Calculated properties

optB88-vdW run on NbCoSi in P4/nmm, tetragonal finished: density of states within about 0.4 eV of the Fermi energy = 0.542 states/eV per atom
DFT-r2SCAN run on TaMoSi(10-10) surface in P-62m, hexagonal, 6.0 Å film finished: density of states within about 0.2 eV of the Fermi energy = 0.608 states/eV per atom
DFT-r2SCAN run on BaAuSbTe3(010) surface in P21/m, monoclinic, 8.9 Å film finished: valence band maximum below the vacuum level = 4.50 eV
DFT-HSE06 run on PbCd3S4 in Pm, monoclinic, neutral V_Cd center (site 1 of 3), 32-atom cell, from the pure elements finished: E_form = 3.45 eV
rev-vdW-DF2 run on HfSnSe4 in P21/m, monoclinic finished: cell volume per atom = 25.9 A^3/atom
DFT-HSE06 run on CaZnPH(11-20) surface in P63mc, hexagonal, 6.0 Å film finished: calculated minimum direct band gap = 2.161 eV
mBEEF run on Ga3NP2(010) surface in Imm2, orthorhombic, 10.9 Å film finished: valence band maximum below the vacuum level = 5.69 eV
DFT-PBEsol run on Sn6GeSi5 in P3m1, trigonal, neutral V_Sn center (site 4 of 6), 36-atom cell, from the pure elements (remark: doubtful) finished: E_form = 0.29 eV